Q: What does HISS give for a Si dangling bond (backed by one Ge, one O and one Si) with added F near the interface of HfO2/SiO2 on Si0.5Ge0.5(001) strained to Si (0.6 Å into the Si0.5Ge0.5 from interface 1, the upper (001) face of Si0.5Ge0.5 against SiO2) (remark: one site in one model; shallow levels aren't counted; a lower structure may be missing)?
A: The charge state stable throughout the band gap of Si0.5Ge0.5 is 0.00 e.